1. K2PbNpO6 (Fm-3m): r2SCAN largest spin moment within a sphere 1.01 μB
2. Mg3Ag3AuZn2 (P-62m): r2SCAN field gradient Vzz (Zn) 2.11 ×10²¹ V/m², field gradient's asymmetry (Zn) 0.00, quadrupole coupling size (Zn) 6.24 MHz, highest NQR line (Zn) 1.87 MHz
3. C10H8F3LiN4O (P-1): r²SCAN+rVV10 shifted to the HSE06 gap onset of direct absorption at 1 per μm 4.54 eV, calculated onset above band gap 0.02 eV, onset of direct absorption at 10 per μm 4.57 eV, direct absorption at 589 nm 0.00 per μm, efficiency of an ideal solar cell 0.5 μm thick by direct absorption 0.0 %
4. GeBrCl (P-1): r²SCAN+rVV10 hole mass (at 3° from [1−10]) 0.59 m_e, hole mass (at 14° from c) 1.8 m_e, hole mass (at 27° from [11−1]) 3.8 m_e